{"formula": "Zr4InB2Se", "sg": "P-6m2", "case": "on the lattice of Zr4InC2Se", "xc": "GGA-PBEsol", "density of states within about 0.2 eV of the Fermi level [states/eV per atom]": 0.529}
{"formula": "cubic intermetallic MgTiNi4", "sg": "F-43m, #216", "case": "with the lattice vectors of MgHfNi4", "xc": "rMS-RPBEl", "density of states within about 0.2 eV of the Fermi level [states/eV per atom]": 0.763}
{"formula": "rhombohedral intermetallic Ti2PtAl3", "sg": "R-3m, #166", "xc": "HSE", "remark": "doubtful: a missing or small moment may come from starting with too little spin, or none", "density of states within about 0.2 eV of the Fermi level [states/eV per atom]": 0.539}
{"formula": "cubic Cu3AsS4", "sg": "P-43m, #215", "xc": "DFT-LDA", "density of states within about 0.2 eV of the Fermi level [states/eV per atom]": 0.317}
{"formula": "MgPt2Zn2Ga2", "sg": "R-3m", "xc": "GGA-PBEsol", "density of states within about 0.2 eV of the Fermi level [states/eV per atom]": 0.233, "shear modulus (Hill average) [GPa]": 39.50, "Young's modulus (Hill average) [GPa]": 107.3, "elastic constant C11 [GPa]": 227.0, "elastic constant C12 [GPa]": 144.1, "elastic constant C13 [GPa]": 53.84}
{"formula": "TaTiC", "sg": "Pmmn", "xc": "GGA-PBEsol", "density of states within about 0.2 eV of the Fermi level [states/eV per atom]": 0.590, "shear modulus (Hill average) [GPa]": 75.97, "Young's modulus (Hill average) [GPa]": 203.3, "Drude plasma energy (mean over directions) [eV]": 4.249, "resistivity times mean free path, ρλ (mean over directions) [10⁻¹⁶ Ω m²]": 11.19, "Poisson's ratio (Hill average)": 0.338}
{"formula": "full-Heusler GaNi2Nb", "xc": "r2SCAN+SOC", "density of states within about 0.2 eV of the Fermi level [states/eV per atom]": 0.567}
{"formula": "orthorhombic intermetallic Ca2Ga3", "sg": "Immm, #71", "xc": "r²SCAN", "density of states within about 0.2 eV of the Fermi level [states/eV per atom]": 0.506, "Drude plasma energy (mean over directions) [eV]": 5.275, "resistivity times mean free path, ρλ (mean over directions) [10⁻¹⁶ Ω m²]": 14.65}